Calculated properties

| Crystal | Space group | Case | Theory | Remark | Result | measured |
|---|---|---|---|---|---|---|
| In₂GaPAs₂ | #71 | - | PBEsol | - | N(E) within ~0.2 eV of EF 0.532 states/eV per atom | - |
| Co2FeAl | Fm-3m | on the lattice of Co2FeSi | WC | doubtful | N(E) within ~0.2 eV of EF 0.280 states/eV per atom; spin polarization P close to the Fermi level 54.69 % | - |
| L12 Pd3Fe | Pm-3m | +2.4% biaxial strain in the (001) plane | PBE | - | N(E) within ~0.2 eV of EF 0.865 states/eV per atom; Fermi velocity averaged over the Fermi surface 3.114 10⁵ m/s; spin polarization P close to the Fermi level -46.27 %; maximum site-projected spin moment 3.318 Bohr magnetons | unstrained Pd3Fe (Pm-3m): ordered moment 2.86 μB (for Fe, ordered alloy, neutron diffraction) |
| Fe₂CTe | #26 | - | PBE | - | N(E) within ~0.2 eV of EF 0.800 states/eV per atom; spin polarization P close to the Fermi level -49.51 %; maximum site-projected spin moment 0.691 Bohr magnetons | - |